Simulation summary

Formula & System & Functional & Remark & Result \\
\hline
Si dangling bond (backed by three Si) with added S near the interface of SiO2 on Si0.75Ge0.25(001) strained to Si & z = 0.8 Å into Si0.75Ge0.25, with z = 0 at interface 2 & r2SCAN meta-GGA & one site in one model; one charge is only metastable; a lower structure may be missing; the passivant also bonds to other atoms; the defect moves or rebonds away from this site; a nearby site is lower; the same calculation in HSE06 missed its lab check & +1/0 CTL relative to the Si0.75Ge0.25 VBM 0.92 eV \\
Si vacancy with added H near the interface of pseudomorphic Si0.75Ge0.25 on Si(001) & z = 3.4 Å into Si0.75Ge0.25, with z = 0 at interface 1 & HISS & one site in one model; one charge is only metastable; the same calculation in HSE06 missed its lab check & -1/-2 CTL relative to the Si0.75Ge0.25 VBM 1.38 eV \\